1. Zr3Se2 (space group I4/mmm): r2SCAN+rVV10 volume per atom 21.7 A^3/atom
2. Ti2WAl5 (space group Pmm2): DFT-r2SCAN computed electronic band gap 0.00 eV